compound & symmetry & system & theory & remark & CBM effective mass [m_0] \\
\hline
Rb₄IBr₃F₄ & Amm2, #38 & - & DFT-PBEsol & - & 0.96 \\
Pt₃Zr₂Se₁₀ & C2/m, #12 & freestanding sheet, 2 monolayers & r2SCAN+rVV10 & - & 0.62 \\
CuBaAs & P2₁3, #198 & - & DFT (LDA) & doubtful & 0.33 \\
GaPbF₅ & C2/c, #15 & - & DFT-PBEsol & - & 0.56 \\
ZnNaCsS₂ & C2/c, #15 & - & DFT-r2SCAN & - & 0.28 \\
Sb₂SSeI₂ & Pm, #6 & freestanding sheet, 1L & HSE06+D3(BJ) & - & 0.34 \\
Ca₄PoTe₃ & Pm3̄m, #221 & - & WC & - & 0.35 \\
ZrSn₂F₈ & C2/m, #12 & freestanding sheet, 1L & r2SCAN+rVV10 & doubtful: the result may have an error that comes from the set-up or the analysis & 3.82 \\
PbZrO₄ & I4₁/a, #88 & - & SOGGA & - & 0.37 \\
Cu₂MgSiTe₃S & Pc, #7 & - & DFT-PBEsol & - & 0.15 \\
Al₂CaSe₄ & I422, #97 & - & mTASK & - & 0.45 \\
SrAs₂S₆ & P3̄1m, #162 & - & TM & - & 0.46 \\
Tl4NiPtBr8 & I4/mmm & - & DFT-HSE06 & - & 0.81 \\
ZrOHBr & R3m, #160 & - & HSE06+D3 & - & 0.88 \\
NbRhO₄ & P2/c, #13 & - & BEEF-vdW & - & 0.76 \\
AlIn₂PSb₂ & Pm, #6 & - & DFT-r2SCAN & doubtful: the gap is so narrow that the bands may be inverted & 0.05 \\
ReCs₂FBr₅ & I4mm, #107 & - & r2SCAN+D3(BJ) & not the ground state & 1.43 \\
ordered Mg₀.₂Cd₀.₄Zn₀.₄Se & R3m, #160 & - & DFT-r2SCAN & - & 0.13 \\
ordered In₀.₄Ga₀.₂Al₀.₄As & Imm2, #44 & - & r2SCAN+D4 & - & 0.08 \\
GaYO₃ & R3̄c, #167 & - & DFT (LDA) & - & 0.55 \\
Mg4ZnCd3S8 & P1 & - & DFT-HSE06 & - & 0.23 \\
ordered Hg₀.₄Zn₀.₆Se₀.₆Te₀.₄ & Cm, #8 & - & r2SCAN+D3(BJ)-ATM & - & 0.05 \\
Cd₂K₂STeSe & Cm, #8 & - & OFR2 & - & 0.22 \\
Bi₂Ni₂TiMg & I4̄2d, #122 & - & DFT-r2SCAN & - & 0.73 \\
ordered AlAs₀.₂P₀.₆Sb₀.₂ & Cm, #8 & - & DFT-r2SCAN & doubtful & 0.32 \\
PtAl₂In₆O₈ & Fm3̄m, #225 & - & DFT-PBEsol & - & 0.16 \\
MgPb6S7 & C2/m & - & HSEsol & - & 0.21 \\
HgPdTl₂Cl₆ & C2/m, #12 & - & DFT (LDA) & doubtful & 1.79 \\
ordered In₀.₅Ga₀.₅S₀.₅Se₀.₅ & P3m1, #156 & freestanding sheet, 1L & HSE06+D3 & - & 0.21 \\
9R-BaSiO₃ & - & - & DFT-HSE06 & - & 0.41 \\
CsLiTeBr6 & P312 & - & AM05 & - & 1.81 \\
ordered Mg₀.₅Hg₀.₂₅Zn₀.₂₅Te & P3m1, #156 & - & AM05 & - & 0.09 \\